elementary step CH₃CH₂I* → CH₂CH₂I* + H* on Rh(111) precovered with 1.9 cyclopentadienyl groups per nm², lateral cell area: 1.57 nm²; harmonic transition-state theory on RPBE//rev-vdW-DF2 (remark: an adsorbed state may be short-lived; only an estimate, as no saddle converged; further bonds break past the saddle); log10 of the reverse rate constant in s⁻¹ at 300 °C, per site at unit coverages: 6.8
the reaction MoH2Cp2* + H* → MoH2(Cp)* + CpH* on Mo(110); harmonic transition-state theory on rev-vdW-DF2 (remark: this method missed its lab check on barriers; the saddle is only one stage's, and another may be higher; the barrier may be far too high, as the path may not begin at the reactant's lowest pose; DFT didn't follow the whole path); log10 of the reverse rate constant in s⁻¹ at 300 °C, per site at unit coverages: 6.7
reaction Ir(EtCp)(chd)* + O* → Ir(chd)* + cyclo[C(CH2CH3)(O)CHCHCHCH]* on Ir(211), chd: 1,3-cyclohexadiene; harmonic transition-state theory on r2SCAN+rVV10//rev-vdW-DF2 (remark: the same calculation in rev-vdW-DF2 missed its lab check on barriers; a much lower path may exist; only an estimate, as no saddle converged); log10 of the reverse rate constant in s⁻¹ at 300 °C, per site at unit coverages: -25.0
elementary step Al(CH₃)₃* → Al(CH₃)₂* + CH₃* over the Al termination of RuAl(100) in the presence of preadsorbed ruthenium (22.3 atoms/nm²), lateral cell area: 1.07 nm²; harmonic transition-state theory on optB88-vdW//rev-vdW-DF2 (remark: the same calculation in rev-vdW-DF2 missed its lab check on clean surfaces' barriers; the program warned about an electronic state; an adsorbed state may be short-lived; the surface itself rearranges; the layer rearranges into a lower form than its reference; the layer has a lower arrangement that the search missed; the layer is metastable; no saddle was found on the path); log10 of the reverse rate constant in s⁻¹ at 300 °C, per site at unit coverages: 8.2